Computed values

Task: estimate the PBEsol on HSE06 geometries result for the Bi_La defect in A-type La2O3 (charge +1, spin 1/2, about C3v symmetry, nucleus: Bi with 4 O at 2.13 to 2.14 Å, part of the defect, 2.13 Å from the atom with the most spin) (remark: this charge is never the stable one; the isotropic part lacks core polarization).
Answer: Fermi contact hyperfine coupling of ²⁰⁹Bi 13889 MHz and b for ²⁰⁹Bi (A∥ = a + 2b) 91.6 MHz